Sr3Ca3CuNi4O15 (No. 5); r2SCAN meta-GGA; magnetic moment per atom 0.00 Bohr magnetons per atom
Sr5Y2O8 (Cmcm); r2SCAN+rVV10; ΔE_f -3.29 eV/atom
CdZnS2 (cadmium zinc sulfide) (No. 33); r2SCAN meta-GGA; atomic volume 22.3 Å³ per atom
GeOF2 (No. 62); r2SCAN+rVV10; atomic volume 11.2 Å³ per atom
SrCaLaTaO6 (P21), (102) surface; r2SCAN meta-GGA; surface energy per unit area 1.28 J/m²
NiGe2 (Fm-3m), (211) surface, no spin; r2SCAN meta-GGA; electron work function 4.68 eV
SrAu4Zn2 intermetallic (No. 139); r2SCAN meta-GGA; bulk elastic modulus 97 GPa
HfNb12Se25 (hafnium niobium selenide) (No. 6); r2SCAN+rVV10 (remark: the magnetic order is undecided); largest site-resolved magnetic moment 0.57 μB; saturation magnetic polarisation J_s 0.08 T; magnitude of the spin polarisation P at the Fermi energy 34 %; energy change from FM to the most stable non-FM ordering 1 meV per magnetic atom
Rh2AuZn2 (Pmma); r2SCAN meta-GGA; atomic volume 14.3 Å³ per atom
Cs5K24 (I-43m); r2SCAN meta-GGA; atomic volume 84.2 Å³ per atom
NaMgHf2AuB5 (No. 164); r2SCAN meta-GGA; ΔE_f -0.70 eV/atom
NaTl5Sr9O12 (sodium thallium strontium oxide) (No. 157), (10-10) surface; r2SCAN+rVV10; surface energy per unit area 0.96 J/m²
PaS2I (No. 63); r2SCAN+rVV10; ΔE_f -1.53 eV/atom
CuHf4Se4S4 (No. 216); r2SCAN meta-GGA; atomic volume 23.4 Å³ per atom
Cs3TaO3(O2) (No. 62); HSE06 hybrid DFT; theoretical smallest valence-to-conduction band separation at the same k-point 5.41 eV; theoretical SOC-corrected band gap 5.36 eV
Ti2Pd5 intermetallic (No. 15), (221) surface; r2SCAN meta-GGA; surface energy per unit area 1.85 J/m²
Ti3WRu3 intermetallic (No. 148); r2SCAN meta-GGA; atomic volume 14.7 Å³ per atom
Zr2Ti3N6 (zirconium titanium nitride) (No. 65); r2SCAN meta-GGA; ΔE_f -1.72 eV/atom
V3S (vanadium sulfide) (No. 133); r2SCAN meta-GGA; bulk elastic modulus 215 GPa
YZrOs4 (P63mc), (10-12) surface; r2SCAN meta-GGA; surface energy per unit area 2.42 J/m²
Sr2AgP (R-3m); r2SCAN meta-GGA; magnetic moment per atom 0.00 Bohr magnetons per atom
(102) chalcopyrite MgSiP2 surface; r2SCAN meta-GGA; surface energy per unit area 0.91 J/m²
CaLaGe3 (calcium lanthanum germanide) (No. 63); DFT (PBEsol); bulk elastic modulus 61 GPa
Li2Si4O9 (No. 26); r2SCAN+rVV10; atomic volume 12.1 Å³ per atom